Simulation summary

- the gas-phase reaction Se(NEt2)2 + H2O → Se(NEt2)(OH) + HNEt2: transition-state theory on PBE0-D3(BJ) (remark: not checked against measurements; the barrier from the reactants' complex may be much higher) log10 of the rate per molecule in s⁻¹ at a co-reactant partial pressure of 100 Pa and 200 °C -10.3, log10 of the rate per molecule in s⁻¹ at a co-reactant partial pressure of 100 Pa and 300 °C -8.2, log10 of the rate per molecule in s⁻¹ at a co-reactant partial pressure of 100 Pa and 400 °C -6.6
- the gas-phase reaction NiCp2 + NH3 → NiCp(NH2) + CpH: transition-state theory on CCSD(T)//PBE0-D3(BJ) (remark: not checked against measurements; the program warned about an electronic state; the barrier from the reactants' complex may be much higher) log10 of the rate per molecule in s⁻¹ at a co-reactant partial pressure of 100 Pa and 200 °C -14.5, log10 of the rate per molecule in s⁻¹ at a co-reactant partial pressure of 100 Pa and 300 °C -11.4, log10 of the rate per molecule in s⁻¹ at a co-reactant partial pressure of 100 Pa and 400 °C -9.2
- gas-phase reaction PH2(tBu) + NH3 → PH2(NH2) + isobutane: transition-state theory on CCSD(T)//PBE0-D3(BJ) (remark: not checked against measurements; the barrier from the reactants' complex may be much higher) log10 of the rate per molecule in s⁻¹ at a co-reactant partial pressure of 100 Pa and 200 °C -29.7, log10 of the rate per molecule in s⁻¹ at a co-reactant partial pressure of 100 Pa and 300 °C -24.1, log10 of the rate per molecule in s⁻¹ at a co-reactant partial pressure of 100 Pa and 400 °C -20.1
- the gas-phase reaction SiPh(OMe)3 + HF → SiF(OMe)3 + C6H6: transition-state theory on ωB97M(2)//PBE0-D3(BJ) (remark: not checked against measurements; the barrier from the reactants' complex may be much higher) log10 of the rate per molecule in s⁻¹ at a co-reactant partial pressure of 100 Pa and 200 °C -12.1, log10 of the rate per molecule in s⁻¹ at a co-reactant partial pressure of 100 Pa and 300 °C -9.6, log10 of the rate per molecule in s⁻¹ at a co-reactant partial pressure of 100 Pa and 400 °C -7.8
- gas-phase reaction HfCp(NMe2)3 + HF → HfF(NMe2)3 + CpH: transition-state theory on ωB97M-V//PBE0-D3(BJ) (remark: not checked against measurements; the barrier from the reactants' complex may be much higher) log10 of the rate per molecule in s⁻¹ at a co-reactant partial pressure of 100 Pa and 200 °C -1.7, log10 of the rate per molecule in s⁻¹ at a co-reactant partial pressure of 100 Pa and 300 °C -1.0, log10 of the rate per molecule in s⁻¹ at a co-reactant partial pressure of 100 Pa and 400 °C -0.5
- gas-phase reaction Nb(NtBu)(NEt2)3 + SiH4 → Nb(NtBu)H(NEt2)2 + SiH3(NEt2): transition-state theory on r²SCAN-D4//ωB97M-V (remark: not checked against measurements; the saddle lies below the separated products; a lower saddle may have been missed) log10 of the rate per molecule in s⁻¹ at a co-reactant partial pressure of 100 Pa and 200 °C -4.7, log10 of the rate per molecule in s⁻¹ at a co-reactant partial pressure of 100 Pa and 300 °C -3.6, log10 of the rate per molecule in s⁻¹ at a co-reactant partial pressure of 100 Pa and 400 °C -2.9
- the gas-phase reaction Mg(NEtMe)2 + NH3 → Mg(NH2)(NEtMe) + HNEtMe: transition-state theory on ωB97M(2)//PBE0-D3(BJ) (remark: not checked against measurements; the saddle lies below the separated products; the reactants first form a complex; the barrier from the reactants' complex may be much higher) log10 of the rate per molecule in s⁻¹ at a co-reactant partial pressure of 100 Pa and 300 °C 6.7, log10 of the rate per molecule in s⁻¹ at a co-reactant partial pressure of 100 Pa and 400 °C 6.1
- the gas-phase reaction B(NEt2)3 + H2O → B(NEt2)2(OH) + HNEt2: transition-state theory on ωB97M(2)//PBE0-D3(BJ) (remark: not checked against measurements; the barrier from the reactants' complex may be much higher) log10 of the rate per molecule in s⁻¹ at a co-reactant partial pressure of 100 Pa and 200 °C -9.3, log10 of the rate per molecule in s⁻¹ at a co-reactant partial pressure of 100 Pa and 300 °C -7.2, log10 of the rate per molecule in s⁻¹ at a co-reactant partial pressure of 100 Pa and 400 °C -5.6